{"formula": "martensitic NbCo2Sn", "case": "neutral Sn vacancy defect (14-fold site), relative to the pure elements, supercell of 32 atoms", "xc": "DFT-LDA", "remark": "doubtful: it includes the strain energy of another functional's geometry", "formation energy [eV]": 3.0}
{"formula": "PtAgCu3", "sg": "I4mm", "case": "neutral Pt vacancy, 45-atom cell, from the pure elements", "xc": "GGA-PBEsol", "formation energy [eV]": 1.6}
{"formula": "MoRu4Co3", "sg": "No. 35", "case": "neutral Mo antisite on the Co site (site 2 of 2), relative to the pure elements, supercell of 32 atoms", "xc": "r2SCAN meta-GGA", "remark": "doubtful", "formation energy [eV]": -0.6}
{"formula": "Ti4FeZn", "sg": "No. 123", "case": "neutral Fe vacancy defect, relative to the pure elements, supercell of 24 atoms", "xc": "r2SCAN+rVV10", "formation energy [eV]": 1.4}
{"formula": "NbCo2Al3", "sg": "No. 123", "case": "neutral Nb antisite on the Al site (8-fold site), relative to the pure elements, supercell of 24 atoms", "xc": "MACE-MPA-0 (machine-learned potential)", "formation energy [eV]": 1.1}
{"formula": "TiPt2S3Se3", "sg": "No. 8", "case": "neutral Se antisite on the Pt site (next to 3 S and 3 Se), relative to the pure elements, supercell of 27 atoms", "xc": "r2SCAN+D3(BJ)", "formation energy [eV]": 2.0}
{"formula": "HfMn4Al", "sg": "No. 216", "case": "neutral Hf vacancy defect, relative to the pure elements, supercell of 24 atoms", "xc": "mBEEF", "remark": "doubtful: it includes the strain energy of another functional's geometry", "formation energy [eV]": 4.4}
{"formula": "MgTi3C", "sg": "No. 221", "case": "neutral C vacancy defect, relative to the pure elements, supercell of 40 atoms", "xc": "DFT-LDA", "remark": "doubtful: it includes the strain energy of another functional's geometry", "formation energy [eV]": 3.0}
{"formula": "Cu3Sn", "sg": "I4/mmm", "case": "neutral Sn vacancy, 32-atom cell, Sn-rich", "xc": "SOGGA", "remark": "doubtful: it includes the strain energy of another functional's geometry", "formation energy [eV]": 1.7}
{"formula": "Ta2NbN3", "sg": "No. 194", "case": "neutral N vacancy defect (next to 6 Ta), relative to the pure elements, supercell of 48 atoms", "xc": "GGA-PBEsol", "formation energy [eV]": 3.6}
{"formula": "In4Al3P6As", "sg": "No. 160", "case": "neutral In vacancy defect (site 2 of 4), relative to the pure elements, supercell of 42 atoms", "xc": "mBEEF", "remark": "doubtful: it includes the strain energy of another functional's geometry", "formation energy [eV]": 4.9}
{"formula": "CsRbAuP", "sg": "No. 11", "case": "neutral P vacancy defect, relative to the pure elements, supercell of 32 atoms", "xc": "r2SCAN meta-GGA", "formation energy [eV]": 3.0}
{"formula": "Ti3InN2", "sg": "No. 194", "case": "neutral In antisite on the Ti site (6-fold site), relative to the pure elements, supercell of 48 atoms", "xc": "MACE-MPA-0 (machine-learned potential)", "formation energy [eV]": 6.1}
{"formula": "Mg4ZrNb3N8", "sg": "R-3m", "case": "neutral N vacancy (next to 3 Mg and 3 Nb), 32-atom cell, from the pure elements", "xc": "optPBE-vdW", "formation energy [eV]": 3.0}
{"formula": "Ge2Sb4STe7", "sg": "No. 6", "case": "neutral Ge self-interstitial, relative to the pure elements, supercell of 28 atoms", "xc": "rVV10", "formation energy [eV]": 1.5}
{"formula": "Cd4HgZnTe6", "sg": "No. 8", "case": "neutral Te vacancy defect (site 1 of 6), relative to the pure elements, supercell of 36 atoms", "xc": "PET-OMat-S+D3(BJ) (machine-learned potential)", "formation energy [eV]": 2.4}
{"formula": "NbW3MoC5", "sg": "No. 156", "case": "neutral C vacancy defect (site 2 of 5), relative to the pure elements, supercell of 40 atoms", "xc": "PET-MAD-S 1.6 (machine-learned potential)", "formation energy [eV]": 2.3}
{"formula": "NbMo2Pt4Al4", "sg": "Cm", "case": "neutral Pt vacancy (next to 2 Al, 2 Mo, 2 Nb and 6 Pt), 33-atom cell, from the pure elements", "xc": "HSE06 hybrid DFT", "remark": "doubtful: it includes the strain energy of another functional's geometry", "formation energy [eV]": 2.7}
{"formula": "GaAlBN3", "sg": "No. 9", "case": "neutral B antisite on the Al site, relative to the pure elements, supercell of 36 atoms", "xc": "GGA-PBEsol", "formation energy [eV]": 1.4}
{"formula": "Cs4AuBr3", "sg": "Cmmm", "case": "neutral Br-on-Au antisite, 32-atom cell, from the pure elements", "xc": "HSE06 hybrid DFT", "formation energy [eV]": -3.5}
{"formula": "Ca2Al3Si4", "sg": "No. 4", "case": "neutral Si self-interstitial, relative to the pure elements, supercell of 36 atoms", "xc": "r2SCAN+D4", "formation energy [eV]": 2.3}
{"formula": "ScPt12Sn3", "sg": "No. 123", "case": "neutral Pt vacancy defect (site 5 of 5), relative to the pure elements, supercell of 32 atoms", "xc": "r2SCAN+D3(BJ)-ATM", "formation energy [eV]": 0.7}
{"formula": "YCu6Ge2", "sg": "P4/mmm", "case": "neutral Cu vacancy (14-fold site), 36-atom cell, from the pure elements", "xc": "r2SCAN+rVV10", "formation energy [eV]": 0.9}
{"formula": "TiMnPd6", "sg": "No. 123", "case": "neutral Pd vacancy defect (next to 8 Pd and 4 Ti), relative to the pure elements, supercell of 32 atoms", "xc": "GAM", "remark": "doubtful: it includes the strain energy of another functional's geometry", "formation energy [eV]": 1.9}
{"formula": "Ca2Ag3Ga4Al", "sg": "P-4m2", "case": "neutral Al-on-Ca antisite, 30-atom cell, from the pure elements", "xc": "r2SCAN+rVV10", "remark": "doubtful: it includes the strain energy of another functional's geometry", "formation energy [eV]": 2.8}
{"formula": "KCd2F5", "sg": "No. 71", "case": "neutral H interstitial defect, relative to the pure elements, supercell of 32 atoms", "xc": "r2SCAN meta-GGA", "formation energy [eV]": 1.6}
{"formula": "TiMoSe4", "sg": "No. 8", "case": "neutral Se antisite on the Mo site, relative to the pure elements, supercell of 36 atoms", "xc": "r2SCAN+D3(BJ)", "formation energy [eV]": 2.9}
{"formula": "Al5As2Sb3", "sg": "No. 160", "case": "neutral Al vacancy defect (site 1 of 5), relative to the pure elements, supercell of 40 atoms", "xc": "GGA-PBEsol", "remark": "doubtful", "formation energy [eV]": 2.0}
{"formula": "Mg2HfIn", "sg": "No. 123", "case": "neutral In antisite on the Mg site, relative to the pure elements, supercell of 32 atoms", "xc": "MACE-MPA-0 (machine-learned potential)", "formation energy [eV]": -0.3}
{"formula": "Fe2SSe", "sg": "No. 99", "case": "neutral Se vacancy defect, relative to the pure elements, supercell of 32 atoms", "xc": "r2SCAN+rVV10", "remark": "doubtful: it includes the strain energy of another functional's geometry", "formation energy [eV]": 2.6}
{"formula": "Hf2Zr2VS10", "sg": "No. 12", "case": "neutral S self-interstitial, relative to the pure elements, supercell of 30 atoms", "xc": "HSE06+D3(BJ)", "remark": "doubtful: it includes the strain energy of another functional's geometry", "formation energy [eV]": 1.0}
{"formula": "In2AlAsSb2", "sg": "No. 6", "case": "neutral In vacancy defect (site 2 of 4), relative to the pure elements, supercell of 24 atoms", "xc": "vdW-DF2", "remark": "doubtful: it includes the strain energy of another functional's geometry", "formation energy [eV]": 0.8}